DFT results

Ta3MoMn4 (space group Im-3m)
functional: PBEsol with the coupling to phonons
γ: 11.28 mJ/(mol K²)

orthorhombic Ti2MoC3 (titanium molybdenum carbide) (space group Pnma)
functional: PBEsol with the coupling to phonons
γ: 9.38 mJ/(mol K²)